First-principles data

We ran ωB97M-V/SMD//B3LYP-D4 with no outer waters on the aqueous [Cr(NO₃)₂(H₂O)₄]⁺ ion (octahedral, quartet, ligand bound by 2 O; ligand, in any protonation state: nitrate) and found that its lowest Cr–O_ligand Wiberg bond index is 0.41, its largest Cr–O(ligand) Wiberg bond index is 0.42, its lowest Cr–O(H2O) WBI is 0.33 and its highest Wiberg bond index (WBI) between Cr and a coordinated water molecule is 0.37.